HSE06 hybrid DFT predicts that trigonal As2 C1 Co6 in #162 (at 10 GPa) (remark: doubtful) has an average volume per atom of 12.2 A^3/atom.